Computed values

crystal & symmetry & method & remark & result \\
\hline
ordered Sr$_{0.4}$Ca$_{0.6}$ & Ibam & r²SCAN & - & magnetisation 0.028 T; spin polarisation at Fermi level 20 % \\
CuMg(SeO$_3$)$_2$ & C2/m & r2SCAN+U & - & nearest neighbours (Se–O) 1.63 Å; nearest neighbours (Cu–O) 1.95 Å; nearest neighbours (Mg–O) 2.03 Å \\
KFeAlF$_6$ & C2/c & HSE06 & - & sizes of the largest moments within atomic spheres (Fe) 3.51 μB \\
inverse Heusler Mn$_2$CoSi & - & r²SCAN & - & magnetic moment 0.8 μB per atom \\
Cs$_2$Pb(OH)$_6$ & R$\bar{3}$ & r²SCAN & - & nearest neighbours (O–H) 0.97 Å; nearest neighbours (Pb–O) 2.20 Å; nearest neighbours (Cs–O) 3.03 Å \\
Ga$_2$TaSbO$_8$ & Cmmm & r²SCAN & - & electron effective mass 0.67 electron masses \\
PdAgAu$_4$ & C2/m & r²SCAN & - & electrons per atom (filled shells, Pd 4d) 9.5; band centre from the Fermi level (filled shells, Pd 4d) -2.11 eV; electrons per atom (filled shells, Ag 4d) 9.9; band centre from the Fermi level (filled shells, Ag 4d) -4.44 eV; electrons per atom (filled shells, Au 5d) 9.8; band centre from the Fermi level (filled shells, Au 5d) -4.20 eV \\
C$_{17}$H$_{10}$N$_2$O$_4$ & P$\bar{1}$ & r2SCAN+rVV10 & - & electron density of states mass 10 m_e; effective density of conduction states at 300 K 8.3e+20 per cm³; distance to the next conduction band 0.16 eV; hole mass 7.0 m_e; hole density of states mass 6.3 m_e; effective density of valence states at 300 K 4e+20 per cm³ \\
AgPtTeO6 & C2/c & r²SCAN & - & energy above hull 0.0 meV/atom; cohesive energy 3.80 eV/atom; density 7.73 g/cm³; formation energy with spin-orbit coupling -0.705 eV/atom \\
Ca$_2$LaGa$_4$ & Immm & r²SCAN & - & unscreened plasma energy of free electrons 2.86 eV; least unscreened plasma energy over polarisations 1.66 eV; lowest plasmon 12.69 eV; sunlight absorbed by an opaque piece 50 %; daylight through a 10 nm film 28 %; width of hyperbolic range 0.00 eV \\
Hf$_2$NiSrN$_4$ & Cmcm, #63 & r²SCAN & - & electrons per atom (filled shells, Ni 3d) 8.4; band centre from the Fermi level (filled shells, Ni 3d) -3.04 eV; electrons per atom (filled shells, Hf 5d) 2.1; band centre from the Fermi level (filled shells, Hf 5d) -4.06 eV; electrons per atom (filled shells, N 2p) 4.3; band centre from the Fermi level (filled shells, N 2p) -3.78 eV \\
Sc$_2$Mg$_3$Al$_3$ & Pm & r²SCAN & - & volume 20 Å³ per atom \\
Nb8PdGe2Sb4 & I-42m & r²SCAN & - & calculated band gap 0.0 eV \\
HfHCl3 & Ima2 & r2SCAN+rVV10 & - & electron effective mass 1.90 electron masses \\
Zn2VO4(OH) & Pnma & r²SCAN & - & electron mass (along c) 3.8 m_e; electron mass (along b) 6.1 m_e; electron mass (along a) 7.6 m_e \\
Cu$_4$SiP$_{10}$ & R3m & HSE06 & - & calculated band gap 0.0 eV \\
Na$_2$Pb$_3$Cl$_8$ & C2/m & r2SCAN+rVV10 & - & calculated least direct gap with spin-orbit coupling 3.29 eV \\
AmZnPO & R-3m & r²SCAN & - & mean Bader charge (Am) 1.87 e; mean Bader charge (Zn) 0.64 e; mean Bader charge (P) -1.19 e; mean Bader charge (O) -1.32 e \\
Mg$_3$Ga$_8$ & C2/m & r²SCAN & - & resistivity times mean free path along worst axis 11.9 ×10⁻¹⁶ Ω m² \\
Sr2Ag4In3Al & P-4m2 & r²SCAN & - & reflectance (450 nm) 57 %; reflectance (550 nm) 76 %; reflectance (633 nm) 78 %; reflectance (650 nm) 78 % \\
SrZrSi$_2$O$_7$ & C2 & r²SCAN & - & electrons per atom (filled shells, Zr 4d) 1.7; band centre from the valence band top (filled shells, Zr 4d) -3.19 eV; electrons per atom (filled shells, Si 3p) 0.9; band centre from the valence band top (filled shells, Si 3p) -3.93 eV; electrons per atom (filled shells, O 2p) 5.1; band centre from the valence band top (filled shells, O 2p) -2.27 eV \\
SrCaN & P21/m & r2SCAN+rVV10 & - & reflectance (450 nm) 24 %; reflectance (550 nm) 20 %; reflectance (633 nm) 20 %; reflectance (650 nm) 19 % \\
AcFeIO$_6$ & P312 & r²SCAN & - & electron effective mass 3.50 electron masses \\
La$_3$PdZn$_2$ & P4/mmm & r²SCAN & metallic, and in good metals electrons carry most of the heat & bulk over shear modulus 2.97; longitudinal sound speed 3.41 km/s; transverse sound speed 1.64 km/s; mean sound speed 1.85 km/s; Debye temperature 186 K; minimum lattice thermal conductivity 0.43 W/(m K) \\